Calculated properties

With r2SCAN+rVV10, we obtain for YbSO₄ (space group Cmcm, #63) a formation energy per atom of -2.36 eV per atom.

With r²SCAN, we obtain for Ti2S3 (space group Cmc21) a formation energy per atom of -1.64 eV per atom.

With PBE, we obtain for cubic perovskite RbVF₃ a formation energy per atom of -2.62 eV per atom.

With r2SCAN+rVV10, we obtain for SrPb₃ (space group Pm3̄m, #221) a formation energy per atom of -0.46 eV per atom.